DFT results

When Ti₂HfPb₃O₉ [#123] is calculated with PBEsol, the formation enthalpy is -2.46 eV per atom.